Calculated properties

formula; symmetry; system; functional; remark; result
zinc-blende SiGe; F-43m; -; Tersoff (force field); -; enthalpy of mixing ΔH_mix with respect to pure Fd3̄m silicon and Fd3̄m germanium 8.959 meV/atom
niobium tungsten silicide (NbWSi₄); C2/m; -; PBEsol; -; average volume per atom 14 Å³/atom
CsO₃Cl(100) slab; Pmn2₁; 13.1-Å-thick slab; PBE; -; theoretical Eg (direct) 5.316 eV
Rb₃CsCl₂Br₂; I4/mmm; -; PBE+D3; -; effective mass of electrons 0.41 m₀
Hf3TiC2N2; P4mm; Cl substituting for N (next to 2 Hf and 4 Ti), 1 in 8; PBE; -; "a-axis lattice constant 3.243 Å; unit-cell edge length c 9.192 Å; average bond length at the dopant site (6 nearest neighbors) 2.528 Å; volume change per atom 3.096 %"
zirconium carbosulfide MAX phase; -; hafnium replacing zirconium (Hf(Zr)), 25% Hf-doped; r²SCAN; -; DOS within ~0.4 eV of EF 0.225 states/eV per atom
Mo2C; Pbcn; -; LDA; -; DOS within ~0.4 eV of EF 0.548 states/eV per atom
ordered Hf₀.₈Zr₀.₂N; Immm; -; LAK; doubtful: it includes the strain energy of another functional's geometry; formation enthalpy -1.8 eV atom⁻¹
strontium calcium cadmium bromide (Sr₃CaCd₄Br₁₆); -; sheet; LDA; -; VBM depth below vacuum 7.6 eV
yttrium scandium aluminum nitride (YSc₂Al₃N₆); P2/m; -; PBE; -; effective mass of electrons 0.30 m₀
palladium indium antimonide (Pd₂InSb); P4/mmm; -; rSCAN; -; DOS within ~0.4 eV of EF 0.368 states/eV per atom
ZrTa2C3; P-3m1; (10-10) surface, 8.4 Å film; PBE; -; DOS within ~0.2 eV of EF 0.333 states/eV per atom
lanthanum rhodium germanide (LaRhGe₃); I4mm; (100) slab, 8.8-Å-thick slab; r²SCAN; -; "mean nearest-neighbor separation 2.582 Å; distance between the top and bottom atomic planes of the slab 6.886 Å; shortest interatomic contact 2.362 Å"
SnSSe; -; sheet; LDA; doubtful; conduction band minimum below the vacuum level 5.6 eV
InAlS3; R-3; neutral In vacancy, 30-atom cell, from the pure elements; WC; doubtful: it includes the strain energy of another functional's geometry; ΔEf 5.1 eV
MgCdZnO3; P3m1; (11-20) surface, 6.3 Å film; PBE; -; E_surf 1.2 J m-2